crystal; system; theory; HOMO level at 1.6 Å separation [eV]; HOMO level at 1.8 Å separation [eV]; HOMO level at 2 Å separation [eV]; HOMO level at 2.2 Å separation [eV]; HOMO level at 2.4 Å separation [eV]; HOMO level at 2.6 Å separation [eV]
isolated neutral Lu–Pb atom pair; putative electronic ground state; scalar-relativistic r2SCAN; -4.48; -4.27; -4.02; -4.18; -3.87; -3.83